Simulation summary

According to r2SCAN shifted to the HSE06 gap, VCs2OF5 (I4mm, No. 107) has a refractive index at long wavelengths of 1.59, an electronic permittivity of 2.52, a refractive index at 589 nm of 1.61, a birefringence at long wavelengths of 0.118, a birefringence at 589 nm of 0.131 and a Abbe number of 38.
According to DFT-r2SCAN, ZnAu4Sc2Ca (R-3m, No. 166) has a bulk modulus of 59 GPa.